First-principles data

K2Te3 (Pnma) / r2SCAN+rVV10 / compression modulus: 18 GPa
Mg-Pt compound MgPt (P213) / r2SCAN meta-GGA / net magnetic moment μ: 0.00 μB/atom